{"formula": "triclinic titanium vanadium chromium carbide (Ti4VCrC4)", "sg": "P-1, #2", "case": "sulfur-on-carbon substitution (next to 2 Cr, 3 Ti and 1 V), sublattice concentration 1/12", "xc": "r2SCAN meta-GGA", "remark": "doubtful: it includes the strain energy of another functional's geometry", "substitution energy [eV]": 0.53}
{"formula": "hexagonal TaMoS2Se2", "sg": "P-6m2, #187", "case": "chlorine-on-sulfur substitution, sublattice concentration 1/8", "xc": "PET-OMat-S (machine-learned potential)", "remark": "doubtful: it includes the strain energy of another functional's geometry", "substitution energy [eV]": -0.69}
{"formula": "monoclinic Nb2TaCN2", "sg": "C2, #5", "case": "oxygen-on-carbon substitution, at a (100) biaxial strain of +2.4% (ordered structure's axes), site fraction 1/4", "xc": "SevenNet-l3i5 (machine-learned potential)", "substitution energy [eV]": -3.38}
{"formula": "triclinic ordered Hf0.5Zr0.5N", "sg": "P-1, #2", "case": "tungsten-on-zirconium substitution, sublattice concentration 1/8", "xc": "PET-OMat-S (machine-learned potential)", "substitution energy [eV]": 3.62}
{"formula": "WMoAl10", "sg": "P312", "case": "Hg substituting for Al (site 4 of 5), 1 in 30", "xc": "optB88-vdW", "remark": "doubtful: it includes the strain energy of another functional's geometry", "substitution energy [eV]": 1.77}
{"formula": "PtTe2", "sg": "P-3m1", "case": "I substituting for Te, 1 in 18", "xc": "optB88-vdW", "remark": "doubtful: it includes the strain energy of another functional's geometry", "substitution energy [eV]": 0.13}
{"formula": "trigonal WNbS3Se", "sg": "P3m1, #156", "case": "arsenic-on-sulfur substitution (site 2 of 3), sublattice concentration 1/12", "xc": "optB88-vdW", "remark": "doubtful: it includes the strain energy of another functional's geometry", "substitution energy [eV]": 2.25}
{"formula": "tetragonal cesium rubidium tantalum oxide (Cs2RbTaO8)", "sg": "I-42m, #121", "case": "nitrogen-on-oxygen substitution (7-fold site), sublattice concentration 1/16", "xc": "SevenNet-0+D3(BJ) (machine-learned potential)", "substitution energy [eV]": 2.66}
{"formula": "rhombohedral Li-Ga compound Li3Ga2", "sg": "R-3m, #166", "case": "aluminum-on-gallium substitution, sublattice concentration 1/14", "xc": "DFT (PBE)", "remark": "doubtful: it includes the strain energy of another functional's geometry", "substitution energy [eV]": 0.33}
{"formula": "α-germanium monotelluride", "case": "indium-on-germanium substitution, (0001)-oriented, in-plane biaxial strain of -1.5%, 1 of 16 sites doped", "xc": "DFT (PBE)", "remark": "doubtful: it relaxed to a cell whose proportions differ from the given one's by over 8%", "substitution energy [eV]": -0.33}
{"formula": "fluorite-type lutetium dihydride", "sg": "Fm-3m, #225", "case": "titanium-on-lutetium substitution, sublattice concentration 1/8", "xc": "r2SCAN+SOC", "substitution energy [eV]": 1.15}
{"formula": "hexagonal Fe-Sn compound Fe3Sn", "sg": "P63/mmc, #194", "case": "aluminum-on-tin substitution, sublattice concentration 1/6", "xc": "MACE-MPA-0 (machine-learned potential)", "substitution energy [eV]": -0.70}
{"formula": "sulvanite-type copper tantalum sulfide", "sg": "P-43m, #215", "case": "nickel-on-copper substitution, sublattice concentration 1/12", "xc": "AM05", "remark": "doubtful: it includes the strain energy of another functional's geometry", "substitution energy [eV]": 0.38}
{"formula": "8H-zinc(II) sulfide", "sg": "P63mc, #186", "case": "selenium-on-sulfur substitution (site 2 of 4), sublattice concentration 1/24", "xc": "PBE+D3(BJ)", "remark": "doubtful: it includes the strain energy of another functional's geometry", "substitution energy [eV]": 0.53}
{"formula": "monoclinic indium gallium oxide (InGaO3)", "sg": "Cm, #8", "case": "silicon-on-indium substitution (6-fold site), sublattice concentration 1/6", "xc": "DFT (PBEsol)", "substitution energy [eV]": -2.15}
{"formula": "ZrTi2N3", "sg": "P-3m1", "case": "Nb substituting for Ti, 1 in 8", "xc": "vdW-DF-cx", "remark": "doubtful: it includes the strain energy of another functional's geometry", "substitution energy [eV]": 1.42}
{"formula": "WSeTe", "case": "niobium-on-tungsten substitution in a sheet, sublattice concentration 1/12", "xc": "r2SCAN+D3(BJ)-ATM", "remark": "doubtful: it includes the strain energy of another functional's geometry", "substitution energy [eV]": -1.10}
{"formula": "2H-Si0.5Ge0.5", "case": "indium-on-silicon substitution, sublattice concentration 1/18", "xc": "DFT (PBE)", "remark": "doubtful: it includes the strain energy of another functional's geometry", "substitution energy [eV]": 0.84}
{"formula": "NiPtSi", "sg": "P31m", "case": "As substituting for Si (next to 6 Ni and 3 Pt), 1 in 9", "xc": "DFT (PBEsol)", "substitution energy [eV]": 1.19}
{"formula": "trigonal selenium", "sg": "P3121, #152", "case": "substitutional antimony dopant, (0001)-oriented, in-plane biaxial strain of -0.8%, 1 of 27 sites doped", "xc": "PET-OMat-S (machine-learned potential)", "substitution energy [eV]": 0.07}
{"formula": "rhombohedral Zr3Si3N8", "sg": "R3, #146", "case": "carbon-on-nitrogen substitution (next to 3 Si), sublattice concentration 1/16", "xc": "DFT (PBE)", "remark": "doubtful: it includes the strain energy of another functional's geometry", "substitution energy [eV]": 2.46}
{"formula": "monoclinic ordered AlAs0.6Sb0.4", "sg": "C2, #5", "case": "selenium-on-antimony substitution, sublattice concentration 1/6", "xc": "PET-OMAD-S (machine-learned potential)", "substitution energy [eV]": -0.97}
{"formula": "trigonal Al2GaPAs2", "sg": "P3m1, #156", "case": "germanium-on-arsenic substitution (next to 4 Al), sublattice concentration 1/8", "xc": "DFT (PBE)", "substitution energy [eV]": 1.77}
{"formula": "AgAlTe2", "sg": "R-3m", "case": "Sb substituting for Te, 1 in 14", "xc": "DFT (PBEsol)", "substitution energy [eV]": 0.88}
{"formula": "trigonal indium gallium telluride (In2GaTe3)", "sg": "P-3m1, #164", "case": "tin-on-gallium substitution, sublattice concentration 1/4", "xc": "DFT (PBE)", "substitution energy [eV]": -0.03}
{"formula": "trigonal ordered In0.5Al0.25Ga0.25S0.25Se0.75", "sg": "P3m1, #156", "case": "germanium-on-aluminum substitution, sublattice concentration 1/4", "xc": "RPBE+D3", "remark": "doubtful: it includes the strain energy of another functional's geometry", "substitution energy [eV]": 1.58}
{"formula": "monoclinic ordered Sn0.5Ge0.5Se2", "sg": "P2/m, #10", "case": "antimony-on-selenium substitution (next to 2 Ge and 1 Sn), sublattice concentration 1/16", "xc": "DFT-LDA", "substitution energy [eV]": 0.56}
{"formula": "3C-silicon carbide", "sg": "F-43m, #216", "case": "nitrogen-on-carbon substitution, sublattice concentration 1/27", "xc": "DFT (PBEsol)", "substitution energy [eV]": -0.92}
{"formula": "tetragonal osmium dioxide", "sg": "P42/mnm, #136", "case": "vanadium-on-osmium substitution, sublattice concentration 1/8", "xc": "revPBE", "remark": "doubtful: it includes the strain energy of another functional's geometry", "substitution energy [eV]": -3.85}
{"formula": "orthorhombic beryllium zinc oxide (Be3ZnO4)", "sg": "Amm2, #38", "case": "chlorine-on-oxygen substitution (next to 4 Be), sublattice concentration 1/16", "xc": "MS2", "remark": "doubtful: it includes the strain energy of another functional's geometry", "substitution energy [eV]": 5.20}
{"formula": "wurtzite GaAs", "sg": "P63mc", "case": "Al substituting for Ga, 1 in 24", "xc": "DFT (PBE)", "remark": "doubtful", "substitution energy [eV]": -0.27}
{"formula": "MnP-type NiSi", "sg": "Pnma", "case": "Ga substituting for Si, 1 in 16", "xc": "PET-OMat-S (machine-learned potential)", "substitution energy [eV]": 0.24}